First-principles data

1. a 3-atom Mn cluster on bare wurtzite ZnO(10-10), lowest flat-lying form: r2SCAN+rVV10 minimum Mn–Mn distance within the cluster 2.74 Å, shortest adsorbate–O(surface) distance 1.98 Å, total Bader charge of the cluster 2.02 e, Σm_Hirshfeld over the cluster atoms (spin only) 4.8 Bohr magnetons, E_adh (vs. isolated cluster at its as-adsorbed geometry, positive if bound) 6.44 eV